{"formula": "CsInCl2", "sg": "C2/c", "xc": "PBEsol", "remark": "without LO-TO splitting", "highest zone-center phonon [cm-1]": 150}
{"formula": "Be3Cd2Zn2S7", "sg": "R3m", "xc": "PBEsol", "remark": "without LO-TO splitting", "highest zone-center phonon [cm-1]": 631}
{"formula": "ZrGe2O6", "sg": "P-31m", "xc": "PBEsol", "remark": "without LO-TO splitting", "highest zone-center phonon [cm-1]": 744}
{"formula": "La3AuGa2", "sg": "P4/mmm", "case": "-2.25% biaxial strain in the (001) plane", "xc": "r2SCAN", "remark": "without LO-TO splitting", "highest zone-center phonon [cm-1]": 140}
{"formula": "Pb4CdS3Se2", "sg": "I4mm", "case": "(110) in-plane biaxial strain of +2.25%, no out-of-plane cell relaxation", "xc": "HSE06", "remark": "without LO-TO splitting", "highest zone-center phonon [cm-1]": 231}
{"formula": "CsRbLiRhBr6", "sg": "P3m1", "case": "+1.5% biaxial strain parallel to (11-20)", "xc": "r2SCAN", "remark": "without LO-TO splitting", "highest zone-center phonon [cm-1]": 276}
{"formula": "breithauptite (NiSb)", "sg": "P63/mmc", "xc": "optB88-vdW", "remark": "without LO-TO splitting", "highest zone-center phonon [cm-1]": 237}
{"formula": "Mn2AlB2 MAB phase", "sg": "Cmmm", "case": "+2% biaxial strain in the (001) plane", "xc": "MACE-MPA-0 (machine-learned potential)", "remark": "without LO-TO splitting", "highest zone-center phonon [cm-1]": 755}
{"formula": "Sc3In2Al2N7", "sg": "R-3m", "xc": "PET-OMat-S (machine-learned potential)", "remark": "without LO-TO splitting", "highest zone-center phonon [cm-1]": 651}
{"formula": "Sc2NiZn", "sg": "Amm2", "case": "keeping the Y2NiZn lattice", "xc": "SevenNet-l3i5 (machine-learned potential)", "remark": "without LO-TO splitting", "highest zone-center phonon [cm-1]": 196}
{"formula": "Ba2IrCu", "sg": "R3m", "case": "at 1 GPa", "xc": "PBEsol", "remark": "without LO-TO splitting", "highest zone-center phonon [cm-1]": 204}
{"formula": "ordered NbW0.5Mo0.5", "sg": "P4mm", "xc": "PET-MAD-S 1.6 (machine-learned potential)", "remark": "without LO-TO splitting", "highest zone-center phonon [cm-1]": 218}
{"formula": "MgHf3N4", "sg": "Pm-3m", "case": "shear strain of +3.6% between the [001] and [110] directions", "xc": "GAM", "remark": "without LO-TO splitting", "highest zone-center phonon [cm-1]": 507}
{"formula": "Na3Ta2BiO9", "sg": "P-3m1", "xc": "MACE-MPA-0 (machine-learned potential)", "remark": "without LO-TO splitting", "highest zone-center phonon [cm-1]": 881}
{"formula": "RbCd4P2Sb", "sg": "R-3m", "xc": "r2SCAN", "remark": "without LO-TO splitting", "highest zone-center phonon [cm-1]": 267}
{"formula": "MoCo", "sg": "P4/mmm", "case": "on the lattice of MoIr", "xc": "optB88-vdW", "remark": "without LO-TO splitting", "highest zone-center phonon [cm-1]": 114}